{"compound": "CaCF", "space_group": "C2/m", "method": "r2SCAN shifted to the HSE06 gap", "onset of direct absorption at 1 per μm [eV]": 4.68, "calculated onset above band gap [eV]": 0.21, "onset of direct absorption at 10 per μm [eV]": 4.95, "direct absorption at 589 nm [per μm]": 0.00, "efficiency of an ideal solar cell 0.5 μm thick by direct absorption [%]": 0.0}